Cs$_2$K$_2$BeAs$_2$ (R$\bar{3}$m) by HISS -> average volume per atom 39.2 Å³/atom
RbBaAgVSe$_4$ (I$\bar{4}$) by r2SCAN meta-GGA -> average volume per atom 30.1 Å³/atom
TaHfSi (Fmmm) by r²SCAN+SOC -> average volume per atom 17.0 Å³/atom
ZrSSe (P3m1), at 1.5 GPa by r²SCAN+rVV10 -> average volume per atom 23.3 Å³/atom